Calculated properties

HSE run on BrFeHO (C2/m) finished: sizes of the largest moments within atomic spheres (Fe) = 3.44 μB